When HfCl4 adsorbed on a full inhibitor layer of (dimethylamino)trimethylsilane (bound by SiMe3(NMe2) + H* → SiC3H9* + C2H7N; 3.1 per nm²), less one molecule per cell, on hydroxylated monoclinic HfO2(-111), with 2.3 terminal OH and 2.3 bridging OH per nm² (1.31 nm² cell) is calculated with r2SCAN+rVV10 (remark: the reference layer relaxed to a lower form), the d(Cl_ads–Hf_surf), shortest is 2.59 Å, the d(Hf_ads–O_surf), shortest is 2.07 Å, the height of the precursor Hf atom above the topmost heavy atom of the undisturbed layer is -1.7 Å and the net Bader charge of the adsorbed molecule is -0.13 e.